Computed values

| crystal | system | theory | remark | isotropic ¹¹⁹Sn hyperfine coupling a [MHz] | axial ¹¹⁹Sn hyperfine coupling b (A∥ = a + 2b) [MHz] |
|---|---|---|---|---|---|
| tetragonal rutile SnO$_2$ | N dopant on an O site paired with a Ga dopant on a Sn site (NO–GaSn), charge -1, spin 1/2, about C2v symmetry, nucleus: Sn with 6 O at 2.04 to 2.07 Å, 4.76 Å from the atom with the most spin | HSE | the isotropic part lacks core polarization | 28.4 | 0.72 |